At the BLYP+D3(BJ) level, moschelite (HgI) (uniaxially strained by +0.75% along [100]) shows an energy relative to the unstrained cell of 0.092 meV/atom and a uniaxial stress, positive in tension of 0.134 GPa.

According to GW (G0W0 from LDA), KNbO3 (P4mm) has a computed smallest direct gap of 3.805 eV.